## YFe₂Ga₂C [P4/mmm], +3% biaxial (001) strain at constant perpendicular cell length
PET-OMat-S (machine-learned potential) results
lowest optical phonon at the zone centre (negative if imaginary): 142.8 cm⁻¹

## Ta₄WMoAg₂ [Amm2]
GGA-PBEsol results
lowest optical phonon at the zone centre (negative if imaginary): 69.50 cm⁻¹
electron-phonon coupling constant λ: 0.654
electrons' mean free path at 300 K: 3.062 nm

## MgMn₂Hg₂Te₅ [Imm2]
GGA-PBEsol results
remark: not the ground state
lowest optical phonon at the zone centre (negative if imaginary): 20.47 cm⁻¹

## Cd₂GeSe₄ [I4̄]
WC results
lowest optical phonon at the zone centre (negative if imaginary): 51.48 cm⁻¹

## YMn₂Cu [R3m]
r²SCAN results
lowest optical phonon at the zone centre (negative if imaginary): 119.8 cm⁻¹

## NbSiP [P4/nmm]
r²SCAN results
lowest optical phonon at the zone centre (negative if imaginary): 107.6 cm⁻¹

## Y₂InGe [Amm2]
GGA-PBEsol results
lowest optical phonon at the zone centre (negative if imaginary): 77.52 cm⁻¹
electron-phonon coupling constant λ: 0.318
electrons' mean free path at 300 K: 5.422 nm

## AgGa₂SbTe₂ [I4̄m2]
GGA-PBEsol results
lowest optical phonon at the zone centre (negative if imaginary): 32.80 cm⁻¹

## C49 hafnium digermanide
r²SCAN results
lowest optical phonon at the zone centre (negative if imaginary): 77.43 cm⁻¹

## AuScS₂ [R3̄m]
GGA-PBEsol results
lowest optical phonon at the zone centre (negative if imaginary): 72.93 cm⁻¹
mean electronic relative permittivity: 8.474
long-wavelength refractive index (mean over directions): 2.911

## Au₅Ag [P6̄2m], +1.5% shear deformation between [0001] and [112̄0]
r²SCAN results
lowest optical phonon at the zone centre (negative if imaginary): 41.33 cm⁻¹

## ordered TiS₁.₂₅Se₀.₇₅ [Pm], keeping the Zr₄S₅Se₃ lattice
rVV10 results
lowest optical phonon at the zone centre (negative if imaginary): -66.68 cm⁻¹